DFT results

According to DFT-r2SCAN, As on In's site in ZnInGaO4 (space group R3m) (remark: this charge state isn't settled) has a d_min(As–O), q = +2 of 1.89 Å, a displacement of As from the lattice site in charge state +2 of 0.00 Å, a d_min(As–O), q = 0 of 2.12 Å and a displacement of As from the lattice site in charge state 0 of 0.02 Å. According to transition-state theory on r²SCAN+rVV10, the reaction CHO2* + H2 → HCOOH + H* at a full inhibitor layer of HCOOH (bound by HCOOH + OH* → CHO2* + H2O; 4.1 per nm²) on a-SiO₂ with an OH site density of 4.1 sites/nm² (1.45 nm² cell, gas at 10 Pa) (remark: this method missed its lab check on layers' densities and losses; one patch of a glass that a learned potential made; the loss may only thin the layer; the slab has a lower form) has a log10 of the net rate per site in s⁻¹ at 150 °C, ignoring competing reactions of -11.0, a log10 of the net rate per site in s⁻¹ at 250 °C, ignoring competing reactions of -8.6, a log10 of the net rate per site in s⁻¹ at 350 °C, ignoring competing reactions of -6.9 and a log10 of the net rate per site in s⁻¹ at 450 °C, ignoring competing reactions of -5.8. At the r²SCAN molecular dynamics level, the recoil ejection of F from the surface of fluorinated monoclinic HfO2(001), with 7.6 bridging F per nm² (kick 25° from the outward normal at a random open azimuth to the F atom, which has 2 F-Hf bonds to the surface and is outermost, 1.06 nm² cell at 0 K, one trajectory after a recoil of 9.732 eV) (remark: the fragment may still share charge with the slab where its flight was stopped) shows a sphere-integrated magnetic moment on the F after 6.46 fs of 0.00 Bohr magnetons, a sphere-integrated magnetic moment on the F after 12.52 fs of 0.00 Bohr magnetons, a sphere-integrated magnetic moment on the F after 19.29 fs of 0.00 Bohr magnetons, a sphere-integrated magnetic moment on the F after 28.14 fs of 0.00 Bohr magnetons, a sphere-integrated magnetic moment on the F after 37.97 fs of 0.00 Bohr magnetons and a sphere-integrated magnetic moment on the F after 47.07 fs of 0.28 Bohr magnetons.